Simulation summary

| Formula | Case | Functional | Remark | Zr 3d5/2 chemical shift referenced to the substrate's own Zr 3d5/2 line [eV] | Initial-state part of BE(Zr 3d5/2) − BE(substrate Zr 3d5/2) [eV] | Zr 3d5/2 final-state shift vs. the substrate line [eV] |
|---|---|---|---|---|---|---|
| ZrO2(-111) (monoclinic, hydroxylated, bridging OH at 4.5 nm⁻²) | surface Zr atom (bonded to 6 O, and to N of the adsorbate; 1.5 Å below the adsorbate-free surface's top heavy atom) beside the adsorbed product of the step O-Hf(NMe2)3* + H2O → O-Hf(NMe2)2(OH)* + HNMe2 (earlier: Hf(NMe2)4 binds at O-H and loses NMe2 as HNMe2), θ = 0.75 nm⁻² | r2SCAN ΔSCF on r2SCAN+rVV10 geometries | its lab check passed, but had no case like this; the product may have lower forms; less sure for a transition metal in a compound | -0.08 | -0.09 | 0.01 |